According to DFT (r2SCAN), InCoHf<sub>2</sub> in C2/m, monoclinic has a mean ε2 of the transitions between bands from 800 to 2500 nm of 35.4, a mean absorption of a small sphere in water from 700 to 1350 nm of 5.3 μm² per μm³ and a mean absorption of a small sphere in water from 400 to 700 nm of 14.9 μm² per μm³.